First-principles data

Y2LaInO (space group P4/mmm, tetragonal) was studied in mBEEF, where its formation energy from the elements equals -1.54 eV/atom.

Within SCAN, MgYCu2 (space group Fm-3m) is found to have a cell volume per atom of 17.9 A^3/atom.

Zr5Te (space group C2/m) was studied in DFT (PBEsol) (remark: without LO-TO splitting), where its highest optical phonon frequency at Γ equals 185 cm⁻¹.

Within MACE-MPA-0+D3(BJ) (machine-learned potential), ordered BeSe0.5Te0.5 (space group I-42d, tetragonal) (remark: without LO-TO splitting) is found to have a highest optical phonon frequency at Γ of 574 cm⁻¹.

TiVGe (space group Ima2) was studied in DFT (PBEsol), where its cell volume per atom equals 14.7 A^3/atom.

Pd3Ga2 (space group I4/mmm, tetragonal) was studied in HSE06 hybrid DFT (remark: without LO-TO splitting), where its highest optical phonon frequency at Γ equals 196 cm⁻¹.

Within DD-r2SCANH, MgSc2SnO6 (space group R3, rhombohedral) (at 4 GPa) is found to have a calculated direct band gap of 6.927 eV.

cobalt carbodiimide (space group P6_3/mmc, hexagonal) was studied in DFT-LDA, where its calculated band gap equals 0.00 eV.